Calculated properties

Compound; Space group; Functional; Remark; Mixing energy relative to CsSrCl3 and CsSrI3 in the P1 structure [meV/atom]
CsSrI2Cl; Pm; PBEsol; doubtful: it includes the strain energy of another functional's geometry; -3.313
CsSrICl2; P4mm; PET-OMat-S+D3(BJ) (machine-learned potential); doubtful: the cell and its end members may not have kept one structure; -4.723